When tetragonal MgSnSeTe [P4/mmm, tetragonal] (under uniaxial strain of -0.75% in the [110] direction) is calculated with DFT-LDA, the strain energy is 0.413 meV/atom and the uniaxial stress (tension positive) is -0.786 GPa.
We ran MACE-MPA-0 (machine-learned potential) on tetragonal Ba2SbTaO6 [P4/mmm, tetragonal] (remark: without LO-TO splitting) and found that its maximum zone-center phonon frequency (no LO-TO splitting) is 654 1/cm.